First-principles data

| Compound | Space group | Functional | E_f [eV per atom] | expt. |
|---|---|---|---|---|
| LaAsBr6 | P3 | r2SCAN | -1.4 | - |
| Cs4PdSn4 | P42/nmc | PBE | -0.3 | - |
| PtGeS | Pca21 | PBE | -0.6 | - |
| NaCu4S4 | P2/c | r2SCAN | -0.4 | - |
| Cs2BiF5 | I4mm | r2SCAN | -2.7 | - |
| AgVP2Se6 | P1 | r²SCAN+rVV10 | -0.4 | - |
| PbGeS3 | P21/c | r2SCAN | -0.5 | - |
| CrSO4 | C2/c | r²SCAN+U | -1.7 | - |
| KTiTaO5 | C2/m | r2SCAN | -3.1 | - |
| Ta3W2Al3 | P63/mcm | PBE | -0.1 | - |
| CsMnSbO4 | P4/nmm | r²SCAN+U | -1.8 | - |
| Er(OH)3 | P63/m | r2SCAN | -2.1 | formation enthalpy -326.8 kcal/mol (298 K) |
| LaAuSi | I-4m2 | r2SCAN | -0.9 | - |
| Mn2RuPd4Pt5 | Cmmm | r2SCAN | -0.3 | - |
| CsAcMgTe3 | Cmcm | r2SCAN | -1.5 | - |
| ScTaO4 | I-4m2 | r2SCAN | -3.5 | - |
| orthorhombic perovskite CdTcO3 | - | r2SCAN | -1.5 | - |
| Sr2Fe3O3S2 | Pbam | r2SCAN | -1.8 | - |
| Al7O3N5 | R3m | r2SCAN | -2.1 | - |
| KCo2Te2 | I4/mmm | r2SCAN | -0.4 | - |
| CsBa2CrTe5 | Amm2 | r²SCAN+rVV10 | -1.3 | - |
| BaHgBiF | P4/nmm | r2SCAN | -1.8 | - |
| Ba5W2O11 | P1 | r2SCAN | -2.9 | - |
| NaInS2 | I41/amd | r²SCAN+rVV10 | -1.1 | - |